DFT results

TaN(100) (cubic, clean, distorted), surface Ta atom (bonded to 5 N, and to O of the adsorbate; 0.3 Å below the adsorbate-free surface's top heavy atom) beside reacted MoOCl4 (split into Cl4Mo (on N and Ta) and O (on Ta)), 0.65 nm⁻² coverage
functional: PBEsol ΔSCF on r²SCAN+rVV10 geometries
remark: its lab check passed, but had no case like this; the thin slab distorts; the surface is metastable, as it has a lower form; the slab is probably too thin, so it may be 0.4 eV off; other products may be lower
Ta 4f7/2 core-level shift with respect to the substrate line: 0.63 eV